When Ag2Sb2MnSe6 (C2/m) is calculated with MACE-MPA-0 (machine-learned potential), the bulk modulus is 40 GPa.